compound	symmetry	method	heat of formation [eV per atom]
NaGeAs	#160	DFT (LDA)	-0.29
D022-Mn$_{3}$Ga	-	DFT (PBEsol)	-0.09